At the r2SCAN meta-GGA level, a Ga atom (bonded to 4 O; 3.37 Å from the defect) at an O vacancy holding one H (charge -1; as H on metal; the missing O was bonded to 1 In, 2 Ga and 1 Zn; nearest metals Zn at 1.5 Å, Ga at 1.8 Å, Ga at 2.1 Å, Zn at 2.6 Å and In at 3.6 Å) in amorphous phase of In-Ga-Zn-O with 2:3:1 cation stoichiometry (remark: not checked against measurements; a learned potential made the glass; metals trap two of the electrons, and in HSE06 such forms are almost never as stable as charge +1; without the cell's charged background, about 0.2 eV higher per unit of positive charge; with the core hole its sign may differ) shows an initial-state Ga 1s binding-energy shift (relative to its element's mean in the defect-free film) of -0.26 eV and an initial-state Ga 1s binding-energy shift (relative to the same atom without the defect) of 0.04 eV. At the optB88-vdW//rev-vdW-DF2 level, Rh(CH3C(CH2)CH3)F5/RhAl(110) (Al/Rh-terminated) (remark: the same calculation in rev-vdW-DF2 missed its lab check; some starts fell apart, so it may be short-lived) shows a formation energy (against Rh(s), CH4(g), HF(g) and H2(g)) of 1.95 eV. According to LAK on r2SCAN geometries, an O atom (bonded to 1 In and 2 Ga at 1.81 to 2.09 Å) in amorphous InGaZnO4 (a-InGaZnO4) (quenched structure 5, no defects) (remark: such values missed their lab check; a learned potential made the glass) has a quadrupole coupling C_Q of ¹⁷O of 5.04 MHz. At the HSE06 hybrid DFT level, an O-vacancy defect near the Hf0.5Zr0.5O2(100) (orthorhombic)/SiO2 (amorphous) interface (0.3 Å into the orthorhombic Hf0.5Zr0.5O2 from interface 1, total charge +2, reaction: H in the O vacancy + H on a nearby anion → the vacancy + H2) (remark: one path at one site in one model; an end point may not be fully relaxed; more than one step, with one saddle converged; not checked against measurements) shows a forward barrier of 0.23 eV. At the B2GP-PLYP-D3(BJ)//ωB97X-D3(BJ) level, the vapor-phase elimination of atomic F from TiFCl2 to give TiCl2 (remark: not checked against measurements) shows a bond dissociation energy at 0 K of 6.03 eV. At the LAK + Boltzmann transport with a constant mean free path level, MoPt2 (Immm, orthorhombic) (r2SCAN-relaxed structure, a < b < c) (remark: the same calculation in r2SCAN missed its lab check; the lattice has imaginary phonons at 295 K in one or more functionals; so anisotropic that a polycrystal's value can lie far from the mean) shows an ordinary weak-field Hall coefficient at 295 K (negative if electron-like) (field along a) of 1.51 ×10⁻¹⁰ m³/C, an ordinary weak-field Hall coefficient at 295 K (negative if electron-like) (field along b) of 0.072 ×10⁻¹⁰ m³/C, an ordinary weak-field Hall coefficient at 295 K (negative if electron-like) (field along c) of 1.30 ×10⁻¹⁰ m³/C and an ordinary weak-field Hall coefficient at 295 K (negative if electron-like) (averaged over directions) of 0.961 ×10⁻¹⁰ m³/C. According to DFT (PBEsol), Zr substituting for Al at the Σ9 (221)[1-10] symmetric tilt grain boundary in CsCl-type NiAl (GB coverage of one Zr atom per 0.25 nm², uniaxial strain along the GB normal at 0 K with no lateral strain, 56-site bicrystal supercell, shortest dimension 4.0 Å, 14 Å between GBs, zero strain at the solute-free bicrystal length, positive in tension) (remark: a lower structure of the boundary may exist) has a normal stress (at 18% strain) of 20.2 GPa, a normal stress (at 21% strain) of 21.1 GPa, a normal stress (at 24% strain) of 21.9 GPa and a normal stress (at 24.75% strain) of 22.0 GPa. At the transition-state theory on r2SCAN+rVV10 level, Hf(NO3)4 adsorbed on a full inhibitor layer of bis(dimethylamino)dimethylsilane (bound by SiMe2(NMe2)2 → SiC4H12N* + C2H6N*; 1.3 per nm²) on pristine W(110) (at a gas pressure of 10 Pa, in a 1.48 nm² simulation cell) (remark: not checked against measurements; the adsorbed precursor is ionized, so this holds only at about one per cell; with estimated vibrations) shows a log10 of the equilibrium fractional coverage by the intact molecule, ignoring reactions (250 °C) of -5.4.